Computed values

LDA run on WMo3SeS5Te2 (space group Pm) (remark: doubtful: it includes the strain energy of another functional's geometry) finished: energy relative to the composition-weighted average of WMo3Se6Te2 and WMo3S6Te2 in their Pm forms = -6.101 meV per atom